Simulation summary

Crystal & Theory & Log10 of the forward rate constant in s⁻¹ (200 °C) & Log10 of the forward rate constant in s⁻¹ (300 °C) & Log10 of the forward rate constant in s⁻¹ (400 °C) & Log10 of the backward rate constant in s⁻¹ (300 °C, per site at unit coverages) \\
\hline
splitting of CHCHCH* into co-products C₂H₂* and CH* on the (111) face of platinum & harmonic transition-state theory on RPBE//rev-vdW-DF2 & 2.0 & 4.0 & 5.4 & -0.5 \\